First-principles data

Crystal, Symmetry, System, Functional, Remark, Migration energy along [010] [eV], 3D migration barrier [eV], "Formation energy of the highest transition state for Re migration, referenced to bulk Re [eV]"
iridium monosilicide, #62, "rhenium hopping between interstitial positions, axes b < a < c", optB86b-vdW on r2SCAN geometries, not checked against measurements, 2.19, 2.47, 4.96